{"formula": "chalcopyrite cadmium tin phosphide", "case": "strained +5.4% in shear between [110] and [001]", "xc": "HSE06", "electron band mass [m0]": 0.08, "expt.": "unstrained CdSnP2 (I-42d): electron mass = 0.035 m_e (density-of-states)"}
{"formula": "Sc2GaF9", "sg": "P-3m1", "case": "-2.4% uniaxial deformation along [0001]", "xc": "HSE06", "remark": "doubtful: two programs disagree under PBEsol", "electron band mass [m0]": 4.03}